DFT results

## LaAlBi2 in P6/mmm
MACE-MPA-0 (machine-learned potential) results
G_Hill: 22.86 GPa
Young's modulus (Voigt–Reuss–Hill average): 59.17 GPa
stiffness matrix element C11: 75.01 GPa
stiffness matrix element C12: 31.68 GPa
stiffness matrix element C13: 34.18 GPa
stiffness matrix element C33: 81.65 GPa

## Sc4RuCo3 in P4/mmm, tetragonal
SevenNet-l3i5 (machine-learned potential) results
G_Hill: 30.58 GPa
Young's modulus (Voigt–Reuss–Hill average): 84.96 GPa
stiffness matrix element C11: 201.5 GPa
stiffness matrix element C12: 95.57 GPa
stiffness matrix element C13: 91.79 GPa
stiffness matrix element C33: 190.4 GPa

## In2Al4N3P3 in P3m1, trigonal
PET-OMat-S (machine-learned potential) results
G_Hill: 40.92 GPa
Young's modulus (Voigt–Reuss–Hill average): 107.5 GPa
stiffness matrix element C11: 142.6 GPa
stiffness matrix element C12: 61.48 GPa
stiffness matrix element C13: 65.17 GPa
stiffness matrix element C33: 205.0 GPa

## SrFeRhAs2 in C2
PET-OMat-S (machine-learned potential) results
G_Hill: 32.24 GPa
Young's modulus (Voigt–Reuss–Hill average): 83.78 GPa
highest Γ-point phonon frequency of the simulation cell: 304.4 cm-1
configurational energy (I-4m2 ordering taken as zero): -22.81 meV/atom
VRH Poisson's ratio: 0.299
polycrystalline longitudinal sound velocity: 4.075 km s⁻¹

## BaAg2AlSe4 in I222
PET-OMat-S (machine-learned potential) results
G_Hill: 11.21 GPa
Young's modulus (Voigt–Reuss–Hill average): 30.65 GPa
VRH Poisson's ratio: 0.367
polycrystalline longitudinal sound velocity: 3.141 km s⁻¹
transverse sound velocity v_t of the polycrystalline aggregate: 1.439 km s⁻¹
elastic-constant Debye temperature T_D: 161.6 K

## GaBiSe2 in R-3m
LDA results
G_Hill: 32.37 GPa
Young's modulus (Voigt–Reuss–Hill average): 79.47 GPa
stiffness matrix element C11: 92.06 GPa
stiffness matrix element C12: 21.90 GPa
stiffness matrix element C13: 35.35 GPa
stiffness matrix element C33: 69.20 GPa

## Hf4WN4 in I4/m
MACE-MPA-0 (machine-learned potential) results
G_Hill: 109.0 GPa
Young's modulus (Voigt–Reuss–Hill average): 284.8 GPa
stiffness matrix element C11: 372.7 GPa
stiffness matrix element C12: 211.1 GPa
stiffness matrix element C13: 137.0 GPa
stiffness matrix element C33: 499.1 GPa

## La2GaAl2Pb in P-6m2, hexagonal
PET-MAD-S 1.6 (machine-learned potential) results
G_Hill: 35.08 GPa
Young's modulus (Voigt–Reuss–Hill average): 89.76 GPa
stiffness matrix element C11: 120.5 GPa
stiffness matrix element C12: 51.30 GPa
stiffness matrix element C13: 47.55 GPa
stiffness matrix element C33: 85.69 GPa

## InFeGaF6 in C2, monoclinic
PET-OMat-S (machine-learned potential) results
G_Hill: 10.73 GPa
Young's modulus (Voigt–Reuss–Hill average): 29.15 GPa
VRH Poisson's ratio: 0.358
polycrystalline longitudinal sound velocity: 3.553 km s⁻¹
transverse sound velocity v_t of the polycrystalline aggregate: 1.669 km s⁻¹
elastic-constant Debye temperature T_D: 217.6 K

## Cu3IrIn8 in Pm-3m, cubic
PBEsol results
G_Hill: 35.01 GPa
Young's modulus (Voigt–Reuss–Hill average): 91.66 GPa
stiffness matrix element C11: 127.1 GPa
stiffness matrix element C12: 56.38 GPa
stiffness matrix element C44: 34.80 GPa
VRH Poisson's ratio: 0.309

## CaZrP2O8 in C2/m, monoclinic
SevenNet-0 (machine-learned potential) results
G_Hill: 39.66 GPa
Young's modulus (Voigt–Reuss–Hill average): 97.03 GPa
VRH Poisson's ratio: 0.223
polycrystalline longitudinal sound velocity: 5.856 km s⁻¹
transverse sound velocity v_t of the polycrystalline aggregate: 3.496 km s⁻¹
elastic-constant Debye temperature T_D: 481.5 K

## Fe4B3 in C2/c, monoclinic
MACE-MPA-0 (machine-learned potential) results
G_Hill: 137.7 GPa
Young's modulus (Voigt–Reuss–Hill average): 342.6 GPa
VRH Poisson's ratio: 0.244
polycrystalline longitudinal sound velocity: 7.549 km s⁻¹
transverse sound velocity v_t of the polycrystalline aggregate: 4.393 km s⁻¹
elastic-constant Debye temperature T_D: 710.8 K